Calculations on O on As's site in Cd2Si2AsP3 (C2) with HSE06 (remark: further charges may be stable) yield a transition level above valence band (+1/-1) of 1.66 eV and a transition level below conduction band (+1/-1) of 0.25 eV.
With HSE06, we obtain for the Cuᵢ defect in β-beryllium oxide (remark: further charges may be stable) a transition level above valence band (+2/+1) of 2.65 eV, a transition level below conduction band (+2/+1) of 6.48 eV, a transition level above valence band (+1/-1) of 6.92 eV and a transition level below conduction band (+1/-1) of 2.22 eV.